## TaMo5Mn2Ru4 (I4mm)
DFT (PBEsol) results
elastic Debye temperature: 365.1 K

## cadmium mercury telluride (Cd$_2$Hg$_5$Te$_7$) (I-4m2), substitutional Zn on the Hg site (ZnHg) (site 1 of 3), site fraction 1/10
hybrid DFT (HSE06) results
substitution energy: -0.6 eV

## niobium chromium aluminum carbide (Nb$_3$CrAl$_2$C$_2$) (P3m1)
HISS results
density of states within about 0.4 eV of the Fermi level: 0.263 states/eV per atom

## rhodium bismuth sulfide (RhBiS) (P2$_1$3), substitutional Sb on the Bi site (SbBi), site fraction 1/8
HSE12 results
calculated widest gap near the Fermi level: 1.164 eV
calculated gap between filled and empty levels: 1.164 eV

## Zr3TaN (Pm-3m)
TM results
density of states within about 0.4 eV of the Fermi level: 0.667 states/eV per atom

## Se$_6$TaTe$_2$W$_3$ (Pmm2)
r2SCAN+D3(BJ) results
lattice constant a: 3.395 Å
lattice constant b: 13.31 Å
lattice constant c: 5.889 Å

## indium phosphide (P4$_2$/mnm), (001) face, film 10.4 angstroms in thickness
HISS results
calculated band gap: 1.7 eV
experiment: bulk InP (F-43m): band gap 1.35 eV (300 K)

## CHfNbSn (P-3m1), (11-20) face, film 6.5 angstroms in thickness
hybrid DFT (HSE06) results
work function: 3.7 eV

## M'-lutetium tantalate, substitutional Hf on the Lu site (HfLu), site fraction 1/4
GAM results
calculated widest gap near the Fermi level: 3.733 eV
calculated gap between filled and empty levels: 0.037 eV

## yttrium manganese sulfide (Y$_2$MnS$_4$) (Cmc2$_1$), substitutional O on the S site (OS) (site 4 of 4), site fraction 1/16
DFT (PBEsol) results
remark: not the ground state
substitution energy: -2.0 eV

## AsPTe$_3$ (C2/m)
HSE06+D3(BJ) results
calculated band gap: 0.3 eV

## AgRh$_3$Ni$_4$Pt intermetallic (Cm)
r2SCAN+rVV10 results
remark: doubtful: it includes the strain energy of another functional's geometry
energy of formation: 0.1 eV/atom

## magnesium lanthanum oxide (MgLa$_3$O) (Pm-3m), neutral Mg-on-La antisite defect (MgLa), 40 atoms per supercell
hybrid DFT (HSE06) results
density of states within about 0.4 eV of the Fermi level: 0.681 states/eV per atom

## titanium niobium carbide (Ti$_3$Nb$_2$C$_4$) (C2/m), substitutional B on the C site (BC) (next to 1 Nb and 5 Ti), site fraction 1/12
DFT (PBEsol) results
density of states within about 0.4 eV of the Fermi level: 0.346 states/eV per atom

## YbAu$_3$ intermetallic (Pmmn), (001) face, film 15.6 angstroms in thickness
DFT (PBEsol) results
work function: 3.4 eV

## La2GaAl5 (Amm2), (010) surface, 16.5 Å film
rev-vdW-DF2 results
remark: doubtful
density of states within about 0.2 eV of the Fermi level: 0.505 states/eV per atom